Compound, Space group, System, Method, Remark, ¹¹B isotropic HFCC [MHz], ¹¹B anisotropic hyperfine constant b (A∥ = a + 2b) [MHz]
BN, F-43m, "vacancy of B, charge 0, spin 3/2, about Td symmetry, nucleus: B with 4 N at 1.52 to 1.58 Å, 1.52 Å from the atom with the most spin, mean of 12 alike", DFT-HSE06, in a test radical the isotropic part was over 25% off the all-electron value, -5.70, 1.00